Formula  Space group  System  Method  Remark  Energy of formation [eV]
Zn₂Sn₃O₈  P6₃mc  neutral missing Zn atom (4-fold site), 26-atom supercell, referenced to the pure elements  DFT (LDA)  doubtful: it includes the strain energy of another functional's geometry  5.95
As₂Sb₂Se₃Te₃  -  neutral As antisite on the Se site (next to 1 Sb) in a sheet, 30-atom supercell, referenced to the pure elements  DFT-PBE  -  1.13
Pt₅InP  P4/mmm  neutral missing Pt atom (12-fold site), 28-atom supercell, referenced to the pure elements  DFT-PBEsol  -  0.73
CrN  I4/mmm  neutral Cr vacancy, 32-atom cell, Cr-rich  DFT-PBEsol  -  1.43
Hf₃Zr  Pmm2  neutral missing Hf atom (site 3 of 3), 32-atom simulation cell, Hf-rich chemical potentials  DFT-PBE  doubtful: it includes the strain energy of another functional's geometry  1.94
Hf₂SSe₂Te  P3m1  neutral missing Se atom (site 1 of 2), 24-atom supercell, referenced to the pure elements  PBE+D3(BJ)  -  3.99
CuTaO3  Cmcm  neutral O vacancy (2-fold site), 30-atom cell, from the pure elements  DFT-PBEsol  doubtful: it includes the strain energy of another functional's geometry  5.47
LaScNb₂O₈  I-4  neutral Cu interstitial, 24-atom supercell, referenced to the pure elements  DFT-PBE  -  4.30
HfNbC₂  P4/mmm  neutral B interstitial, 32-atom supercell, referenced to the pure elements  MACE-MPA-0 (machine-learned potential)  -  2.57
TiNbSiGe  Cm  neutral missing Ti atom, 32-atom supercell, referenced to the pure elements  DFT (r2SCAN)  -  2.18
WMoSe4  P-6m2  neutral Mo-on-W antisite, 24-atom cell, from the pure elements  DFT (LDA)  -  -0.49
AlB2-type TiB₂  P6/mmm  neutral missing B atom, 24-atom simulation cell, B-rich chemical potentials  MS2  doubtful: it includes the strain energy of another functional's geometry  3.75
Si₃C₂Ge  P2₁  neutral Li interstitial, 24-atom supercell, referenced to the pure elements  PET-OMat-S (machine-learned potential)  -  1.17
MgCdZn₂O₄  P3m1  neutral Zn antisite on the Cd site, 32-atom supercell, referenced to the pure elements  DFT-PBEsol  -  -1.14
LaRu2Si2  I4/mmm  neutral Si-on-Ru antisite, 25-atom cell, from the pure elements  PET-OMat-S (machine-learned potential)  -  1.70
Ga₃In₂Sb₅  R3m  neutral Ga antisite on the Sb site (site 1 of 5), 30-atom supercell, referenced to the pure elements  DFT (r2SCAN)  doubtful: it includes the strain energy of another functional's geometry  1.23
YSc₃AlN₅  R3m  neutral N self-interstitial, 30-atom supercell, referenced to the pure elements  r2SCAN+D3(BJ)+SOC  doubtful: it includes the strain energy of another functional's geometry  2.68
MgCdZn₄O₆  P2/m  neutral Mg antisite on the Zn site (site 2 of 2), 24-atom supercell, referenced to the pure elements  MACE-MPA-0 (machine-learned potential)  -  -2.84
W2Mo3S3Se7  Cm  neutral S-on-Mo antisite (next to 6 Se), 30-atom cell, from the pure elements  optB88-vdW  doubtful: it includes the strain energy of another functional's geometry  4.80
Ta₂WMoC₄  Amm2  neutral missing C atom (next to 2 Mo, 3 Ta and 1 W), 24-atom supercell, referenced to the pure elements  DFT (r2SCAN)  -  1.43
WMo₃S₂Se₆  P3m1  neutral missing Se atom (site 4 of 6), 36-atom supercell, referenced to the pure elements  PBE+D3(BJ)  -  2.95
GaAl2PAs2  Imm2  neutral Ga vacancy, 30-atom cell, from the pure elements  MACE-MPA-0 (machine-learned potential)  -  3.30
Ta5Ge3  Fmmm  neutral Ta vacancy (4-fold site), 32-atom cell, Ta-rich  PET-OMAD-S (machine-learned potential)  -  1.65
Sc3InN4  R-3m  neutral N vacancy (next to 3 In and 3 Sc), 32-atom cell, from the pure elements  SevenNet-0 (machine-learned potential)  -  2.21
Ge₅Si₃  P3m1  neutral missing Si atom (site 3 of 3), 32-atom simulation cell, Si-rich chemical potentials  MACE-MPA-0 (machine-learned potential)  -  2.01
Ge₂Si₃  Cm  neutral missing Ge atom (next to 4 Si), 30-atom simulation cell, Si-rich chemical potentials  DFT (LDA)  doubtful: it includes the strain energy of another functional's geometry  3.79
PbGe  F-43m  neutral Pb vacancy, 32-atom cell, Pb-rich  vdW-DF-C09  doubtful: it includes the strain energy of another functional's geometry  0.87
Ge2SiN4  I-42d  neutral Li interstitial, 28-atom cell, from the pure elements  DFT (r2SCAN)  -  3.11
Ru₃CoAl₆  P3m1  neutral Co self-interstitial, 30-atom supercell, referenced to the pure elements  MS2  doubtful: it includes the strain energy of another functional's geometry  -2.14
TaNb₂BiO₁₀  Amm2  neutral missing O atom (site 3 of 6), 28-atom supercell, referenced to the pure elements  DFT-PBE  -  -0.89
NbS  P-3m1  neutral missing S atom, 36-atom simulation cell, Nb-rich chemical potentials  PET-OMat-S (machine-learned potential)  -  0.82
ScTaB₄  Pmmm  neutral missing Ta atom, 24-atom supercell, referenced to the pure elements  DFT-PBEsol  -  5.27